DFT results

With BEEF-vdW, we obtain for TaIrGe (space group F-43m) an E_f of -0.5 eV per atom.
With r²SCAN, we obtain for zeta′-GaAg2 an E_f of 0.0 eV per atom.